At the r2SCAN+rVV10 level, the reaction Ru(tmm)(CO)3 → C7H5O3Ru* + H* (by C-H scission; Ru(tmm)(CO)3 = tricarbonyl(trimethylenemethane)ruthenium) at a full inhibitor layer of pyridine (bound by pyridine → C5H4N* + ½ H2; 4.7 per nm²) on clean W(110) surface (in-plane cell area 1.48 nm²) (remark: the inhibitors move aside, over an unknown barrier) shows a reacting C-H distance at the transition state of 1.32 Å, a reacting H-W distance at the transition state of 2.65 Å and a reacting C-W distance at the transition state of 2.31 Å. At the r2SCAN+rVV10 level, the reaction Ru(C6H6)(chd) → C12H13Ru* + H* (by C-H scission; Ru(C6H6)(chd) = (benzene)(1,3-cyclohexadiene)ruthenium) at a full inhibitor layer of acetylacetone (enol) (bound by Hacac → C5H7O2* + ½ H2; 2.5 per nm²) on bare Ru(0001) (1.57 nm² cell) (remark: an unconfirmed saddle; the inhibitors move aside, over an unknown barrier) shows a reacting C-H distance at the transition state of 1.53 Å, a reacting H-Ru distance at the transition state of 2.24 Å and a reacting C-Ru distance at the transition state of 2.14 Å.